[r2SCAN+U+rVV10] CsKMo₃O₁₀ in Pnma, orthorhombic: magnetization M = 0.00 μ_B/atom